| Crystal | Symmetry | Functional | Remark | Total magnetic moment per atom [μ_B/atom] |
|---|---|---|---|---|
| Cs3Mn4Sb2Cl17 | P-3m1 | r²SCAN+U+rVV10 | the magnetic order is undecided | 0.77 |
| Ac2MnNiO6 | Fm-3m, No. 225 | r²SCAN+U | - | 0.50 |
| B6BeCrGd | Imm2, No. 44 | DFT (PBE) | - | 0.73 |
| Ag3H4P3 | C2/c, No. 15 | DFT (r2SCAN) | - | 0.00 |
| H2Cl2O5 | P1 | PBE+D3 | - | 0.00 |
| Na4NiO4 | P42/nmc | DFT (r2SCAN) | - | 0.44 |
| FeGeMn | P4/nmm, No. 129 | DFT (r2SCAN) | - | 1.83 |
| BaMg5Sb4 | P-3m1, No. 164 | HSEsol | - | 0.00 |
| BeCN2 | R-3c, No. 167 | DFT (r2SCAN) | - | 0.00 |
| K3O2Rb | P-4m2, No. 115 | DFT (r2SCAN) | - | 0.00 |
| CrF4Rb | P4/mmm, No. 123 | r²SCAN+rVV10 | - | 0.00 |
| Na2H(OH) | Pma2 | DFT (PBE) | - | 0.00 |